Computed values

- Cr0.25Mn0.75As [P63/mmc], random alloy: r2SCAN meta-GGA mean sizes of spin moments in atomic spheres (Mn) 3.76 μB, mean sizes of spin moments in atomic spheres (Cr) 3.11 μB, mean sizes of spin moments in atomic spheres (As) 0.18 μB
- CsBr, Cs migration by the vacancy mechanism, CsCl-type, charge -1: r2SCAN meta-GGA (remark: not checked against measurements) migration barrier (one hop, over the shortest distance, 4.33 Å) 0.41 eV
- SrBe$_3$O$_4$ [P$\bar{6}$2c], carbon-on-oxygen substitution, site 2d at 2/3 1/3 0.25, in the growth that favours it most: r²SCAN with HSE06 band edges (remark: further charges may be stable) formation energy with Fermi level in mid gap 3.40 eV
- AgBiO$_2$ [P2$_1$/m]: r²SCAN+rVV10 exfoliation energy 27.2 meV/Å², exfoliation energy 80 meV/atom, layer ionisation energy 5.02 eV
- CaAl2Si2-type BaMg2As2 [P-3m1], K on Ba's site, in the growth that favours it most: r²SCAN+rVV10 with HSE06 band edges formation energy with Fermi level at valence band top (charge 0) 0.65 eV, formation energy with Fermi level at valence band top (charge -1) 0.69 eV
- sodalite-type Mg$_4$P$_6$N$_{12}$S, carbon-on-nitrogen substitution: r²SCAN with HSE06 band edges zero phonon line (electron capture at charge 0) 3.67 eV, relaxation energy (electron capture at charge 0) 0.83 eV, mean phonon energy (electron capture at charge 0) 98 meV, lower bound on the Huang Rhys factor (electron capture at charge 0) 8.5, classical barrier to nonradiative capture (electron capture at charge 0) 2.41 eV, emission peak if radiative (electron capture at charge 0) 2.83 eV
- K$_2$AgTaS$_4$(0 1 0) slab [Fddd], terminated by 2 S over K$_2$AgTa: r²SCAN+rVV10 filled surface states above valence top 0.53 eV, tensile surface stress averaged over directions -0.2 N/m
- orthorhombic BaF2 [Pnma], Cl on F's site, site 4c at 0.47 0.25 0.83: HSE06 hybrid DFT transition level above valence band (+2/0) 1.51 eV, transition level below conduction band (+2/0) 7.61 eV